formula; case; theory; remark; result
Ru(acac)3 adsorbed on Si0.5Ge0.5(100)-(2×1), with one H on each dimer atom; coverage 0.41 × 10¹⁴ cm⁻², molecular state; HSE06-D3//r²SCAN+rVV10; "not checked against measurements; one random arrangement of the alloy"; binding energy to the surface (negative if bound) -0.88 eV
Si₂H₆ on Si-terminated tetragonal MoSi₂(112) in the presence of preadsorbed iodine (5.6 × 10¹⁴ atoms/cm²); supercell area of 1.24 nm²; rev-vdW-DF2; "this method missed its lab check on clean surfaces; the surface itself rearranges; the search may have missed a lower arrangement of the layer"; "ΔE_ads (negative for stable adsorption) -0.34 eV; ΔΔE_ads vs. clean surface (positive = weaker binding) 0.05 eV"
adsorbed atomic I on Al-terminated Al₃Ta(110) precovered with 9.3 × 10¹⁴ C atoms/cm²; supercell area of 1.4 nm²; optB88-vdW//rev-vdW-DF2; "the same calculation in rev-vdW-DF2 missed its lab check on clean surfaces; the surface itself rearranges; the layer has a lower arrangement that the search missed; the search may have missed a lower arrangement of the layer; may include a further rebuilding of the surface"; ΔE_ads (negative for stable adsorption) -3.64 eV
H₂* on Ir(111) bearing 2.5 pre-adsorbed N,N′-dimethylacetamidinate (Me-amd) ligands per nm²; 1.61 nm² cell, Me-amd: N,N'-dimethylacetamidinate; rev-vdW-DF2; this method missed its lab check on clean surfaces; ΔE_ads (negative for stable adsorption) -0.10 eV
HI adsorbed on Al-terminated NiAl(100); -; r²SCAN+rVV10//rev-vdW-DF2; "the same calculation in rev-vdW-DF2 missed its lab check; some starts fell apart, so it may be short-lived"; ΔE_ads (negative for stable adsorption) -0.29 eV
AlH3(N(CH3)3) adsorbed on Al-terminated RuAl(100) precovered with 1.9 dmbd per nm²; 1.61 nm² cell, dmbd: 2,3-dimethylbutadiene; r²SCAN+rVV10//rev-vdW-DF2; the same calculation in rev-vdW-DF2 missed its lab check on clean surfaces; ΔE_ads (negative for stable adsorption) -2.23 eV
I adatom on N(CH₃)₂-precovered, Si-terminated TaSi₂(10-12) (3.9 N(CH₃)₂ per nm²); supercell area of 1.53 nm²; r²SCAN+rVV10//rev-vdW-DF2; the same calculation in rev-vdW-DF2 missed its lab check on clean surfaces; ΔE_ads (negative for stable adsorption) -2.50 eV
O₂ on the (2×2) reconstruction of GaAs(100) with mixed As-S dimers on top; coverage 0.78 × 10¹⁴ cm⁻², molecular state; rev-vdW-DF2//r²SCAN+rVV10; "not checked against measurements; at best metastable, as a reacted form is lower in r2SCAN+rVV10; a bond of the surface opens"; binding energy to the surface (negative if bound) -1.21 eV
HBr adsorbed on bare Si(111), with adatoms and rest atoms (2×2); coverage 0.65 per nm², intact; RPBE-D3//r²SCAN+rVV10; "the same calculation in r2SCAN+rVV10 missed its lab check; at best metastable, as a reacted form is lower in r2SCAN+rVV10"; binding energy to the surface (negative if bound) -0.38 eV
Si₂H₆(ads) on (Co,Si)-terminated CoSi(100) with Cl preadsorbed at 8.5 nm⁻²; supercell area of 1.17 nm²; r²SCAN+rVV10//rev-vdW-DF2; "the same calculation in rev-vdW-DF2 missed its lab check on clean surfaces; the surface itself rearranges; it may split as it lands; the slab's lower magnetic state isn't used"; ΔE_ads (negative for stable adsorption) -0.29 eV
AlH3(N(CH3)3) adsorbed on Rh(111) precovered with 2.5 Me-amd per nm²; 1.57 nm² cell, Me-amd: N,N'-dimethylacetamidinate; rev-vdW-DF2; "this method missed its lab check on clean surfaces; it may split as it lands"; ΔE_ads (negative for stable adsorption) -3.18 eV
NH2 adsorbed on fluorinated monoclinic ZrO2(001), with 7.5 bridging F per nm²; coverage 0.93 per nm², intact; r²SCAN+rVV10; not checked against measurements; binding energy to the surface (negative if bound) -1.26 eV
XeF₂ on hydroxylated bixbyite In₂O₃(111) with 3.4 bridging OH per nm²; coverage 0.56 × 10¹⁴ cm⁻², molecular state; HSE06-D3//r²SCAN+rVV10; "not checked against measurements; at best metastable, as a reacted form is lower in r2SCAN+rVV10"; binding energy to the surface (negative if bound) -0.67 eV
(CH₃)₃CNH₂ adsorbed on C₂H₅-precovered Ru(0001) with 4.9 C₂H₅ per nm²; supercell area of 1.02 nm²; optB88-vdW//rev-vdW-DF2; "the same calculation in rev-vdW-DF2 missed its lab check on clean surfaces; the layer rearranges into a higher form than its reference, and a lower one may exist; the layer has a lower arrangement that the search missed; the search may have missed a lower arrangement of the layer"; "ΔE_ads (negative for stable adsorption) -0.75 eV; ΔΔE_ads vs. clean surface (positive = weaker binding) 0.74 eV"
SiMe3(NMe2) adsorbed on amorphous Ta2O5 with 4.7 OH per nm²; coverage 0.79 × 10¹⁴ cm⁻², molecular state; rev-vdW-DF2//r²SCAN+rVV10; "not checked against measurements; one small patch, and a learned potential made the glass; the surface is metastable, as it has a lower form; at best metastable, as a reacted form is lower in r2SCAN+rVV10"; binding energy to the surface (negative if bound) -1.08 eV
NH3 adsorbed on Mo(321) precovered with 1.2 C6H6 per nm²; 1.67 nm² cell; rev-vdW-DF2; this method missed its lab check on clean surfaces; ΔE_ads (negative for stable adsorption) -1.09 eV
TiBr₄ adsorbed on the H-precovered Si-terminated C54-TiSi₂(111) surface (17.6 H/nm²); supercell area of 1.36 nm²; RPBE//rev-vdW-DF2; "the same calculation in rev-vdW-DF2 missed its lab check on clean surfaces; the surface itself rearranges; an adsorbed state may be short-lived; the layer has a lower arrangement that the search missed; the search may have missed a lower arrangement of the layer; may include a further rebuilding of the surface"; ΔE_ads (negative for stable adsorption) 0.45 eV
W(CO)6 adsorbed on aminated monoclinic HfO2(001), with 3.8 bridging NH2 and 3.8 bridging OH per nm²; coverage 0.95 per nm², intact; HSE06-D3//r²SCAN+rVV10; "not checked against measurements; the surface is metastable, as it has a lower form; at best metastable, as a reacted form is lower in r2SCAN+rVV10"; binding energy to the surface (negative if bound) -0.78 eV
Zr(NEtMe)4 adsorbed on bare Al(111); coverage 0.69 × 10¹⁴ cm⁻², molecular state; rev-vdW-DF2; the same calculation in r2SCAN+rVV10 missed its lab check; binding energy to the surface (negative if bound) -1.67 eV
adsorbed PH₃ on graphite(0001); coverage 0.77 × 10¹⁴ cm⁻², molecular state; rev-vdW-DF2//r²SCAN+rVV10; not checked against measurements; binding energy to the surface (negative if bound) -0.20 eV
AlH3(N(CH3)3) adsorbed on Al/Sc-terminated Al3Sc(111) precovered with 2.5 acac per nm²; 2.03 nm² cell, acac: acetylacetonate; optB88-vdW//rev-vdW-DF2; "the same calculation in rev-vdW-DF2 missed its lab check on clean surfaces; it may split as it lands"; ΔE_ads (negative for stable adsorption) -0.95 eV
SiH₃N(CH₃)₂ adsorbate on tetragonal WSi₂(112) (Si termination) precovered with CH₃ at 4.8 nm⁻²; supercell area of 1.24 nm²; RPBE//rev-vdW-DF2; the same calculation in rev-vdW-DF2 missed its lab check on clean surfaces; ΔE_ads (negative for stable adsorption) 0.25 eV
CH4 adsorbed on hydroxylated α-Al2O3(1-102), with 4.1 terminal OH and 4.1 bridging OH per nm²; coverage 0.82 per nm², intact; ωB97M-V//r²SCAN+rVV10; not checked against measurements; binding energy to the surface (negative if bound) -0.23 eV
SiH₂Cl₂ adsorbed on the Si-terminated (111) face of NiSi₂ after preadsorption of 7.8 CO species per nm²; supercell area of 1.15 nm²; rev-vdW-DF2; "this method missed its lab check on clean surfaces; the surface itself rearranges; the layer rearranges into a lower form than its reference; an adsorbed state may be short-lived; the layer has a lower arrangement that the search missed; the layer is metastable"; "ΔE_ads (negative for stable adsorption) -0.44 eV; ΔΔE_ads vs. clean surface (positive = weaker binding) -0.09 eV"